Calculated properties

CH adsorbed on the Ru(10-15) surface; optB88-vdW//rev-vdW-DF2 (remark: the same calculation in rev-vdW-DF2 missed its lab check); reaction energy of formation from gaseous CH4 and gaseous H2 0.51 eV
Mo(OH) adsorbed on Si-terminated Mo3Si(110); RPBE//rev-vdW-DF2 (remark: the same calculation in rev-vdW-DF2 missed its lab check); formation energy relative to Mo(s), H2O(g) and H2(g) -0.03 eV
+2 charge state of a peroxide created by self-trapping of holes in a-Ga-Zn-O (Ga-to-Zn ratio of 5 to 1), on atoms within a few Å of an O site at the top of the valence band, originally bonded to Ga at 1.88 Å, Ga at 1.91 Å, Zn at 1.92 Å, Fermi level at the conduction band minimum, against the perfect film; HISS (remark: a learned potential made the glass; not checked against measurements, and a related check on crystals missed; one site in one model); formation energy in charge state +2 6.11 eV
Co(C2H4)Cl adsorbed on CoAl(110) exposing both Al and Co atoms; rev-vdW-DF2 (remark: this method missed its lab check); ΔE_f [Co(s), CH4(g), HCl(g), H2(g) reference] 0.75 eV
CH2CHCC adsorbed on the Mo(110) surface; r2SCAN+rVV10//rev-vdW-DF2 (remark: the same calculation in rev-vdW-DF2 missed its lab check); reaction energy of formation from gaseous CH4 and gaseous H2 3.04 eV
cyclo[CCHCH(O)CHCH] adsorbed on Ir(211); RPBE//rev-vdW-DF2 (remark: the same calculation in rev-vdW-DF2 missed its lab check); formation energy taking H2O(g), CH4(g) and H2(g) as reference states 7.04 eV
F occupying the oxygen site in a-In2O3, mean over sites, Fermi level at the conduction band minimum, against ½F2 and ½O2; r2SCAN meta-GGA (remark: a learned potential made the glass; not checked against measurements; the sites that gave a value needn't be typical; some sites trap no further electrons; some of its traps are shallow in r2SCAN, and may ionise in a larger cell); formation energy in charge state -1 1.01 eV
Cl on O's site in amorphous InGaZnO4, at an O site originally bonded to Ga at 1.82 Å, Zn at 2.01 Å, In at 2.11 Å, Fermi level at the conduction band minimum, against ½Cl2 and ½O2; HISS (remark: a learned potential made the glass; not checked against measurements; one site in one model); formation energy in charge state +1 2.27 eV